First-principles data

* nickel disilicide (NiSi$_{2}$) [Fm-3m], applied [001]–[110] shear of +1.8%: PBEsol mean distance to the nearest neighbour 2.324 Å, shortest distance from Si to its first shell of neighbours 2.324 Å, longest distance from Si to its first shell of neighbours 2.344 Å
* molybdenum digermanide (MoGe$_{2}$) [Pnma]: PBE energy of formation -0.18 eV per atom